{"formula": "monoclinic HfO2", "case": "(Y_{Hf}–La_{Hf}) defect complex", "xc": "PBE0", "remark": "the host may rearrange around La_Hf–Y_Hf(0)", "E_bind (La_{Hf}⁰ + Y_{Hf}⁰ ⇌ (La_{Hf}–Y_{Hf})⁰, positive if bound) [eV]": 0.96}